Simulation summary

Calculations on trigonal Mo2AgLuO8 in P-3m1, No. 164 with DFT-HSE06 yield a crystallographic density D_x of 4.938 g/cm³, an average nearest-neighbour interatomic distance of 1.856 Å, a unit cell dimension a of 5.922 Å, a cell parameter along the c axis of 6.674 Å and an avg. NN distance at the Lu site (6 neighbors) of 2.206 Å.
With DFT-r2SCAN, we obtain for triclinic MoNb2TaC4 in P1, No. 1 (Cm order) a crystallographic density D_x of 9.625 g/cm³ and an average nearest-neighbour interatomic distance of 2.194 Å.
With DFT-r2SCAN, we obtain for cubic BiAlO3 a crystallographic density D_x of 8.890 g/cm³, an average nearest-neighbour interatomic distance of 2.034 Å, a unit cell dimension a of 3.757 Å and an avg. NN distance at the Al site (6 neighbors) of 1.879 Å. When BiAlO3 (perovskite, R3c) is measured, the density is 8.201 g/cm³ (from unit-cell volume).
With DFT-r2SCAN, we obtain for cubic InCo in Pm-3m, No. 221 a crystallographic density D_x of 9.605 g/cm³, an average nearest-neighbour interatomic distance of 2.692 Å, a unit cell dimension a of 3.109 Å and an avg. NN distance at the In site (8 neighbors) of 2.692 Å.